Pb2SbF (space group #166), (10-14) surface plane; r2SCAN+rVV10; surface energy σ: 0.3 J/m²
Cs2SbBr6 (space group Fm-3m), (110) surface; r2SCAN; surface energy σ: 0.1 J/m²
CuZnVO4 (space group #146), (10-11) surface plane; r2SCAN+U+rVV10 (remark: may be polar); surface energy σ: 1.1 J/m²
Ti9Co8Sn3C6 (space group P4/mmm); r2SCAN (remark: the magnetic order is undecided); highest magnetic moment on any atom: 1.27 μ_B; magnetization: 0.00 T; unsigned degree of spin polarisation at E_F: 0.00 %; lowest energy among non-FM spin configurations, referenced to FM: -21 meV per magnetic atom
Mg2V3O8 (space group P63mc), (10-10) surface; r2SCAN; work function Φ: 4.9 eV
MgIn2SnP4 (space group #121); r2SCAN+rVV10; theoretical E_g: 1.5 eV
VCuSi (space group #139); r2SCAN; cell volume per atom: 13 Å³ per atom
HfVZn2 (space group R3m); r2SCAN (remark: the magnetic order is undecided); highest magnetic moment on any atom: 2.51 μ_B; magnetization: 0.11 T; unsigned degree of spin polarisation at E_F: 3 %